Crystal	Space group	Method	Result
VCo	Pm-3m	r2SCAN	elastic constant C11 322 GPa; elastic constant C12 155 GPa; elastic constant C44 122 GPa
YScIrPd	F-43m	r2SCAN	Drude plasma energy ħΩ_p 5.62 eV; root mean square (RMS) electron velocity on the Fermi surface 6.95 ×10⁵ m/s; product of resistivity and mean free path 11.0 ×10⁻¹⁶ Ω m²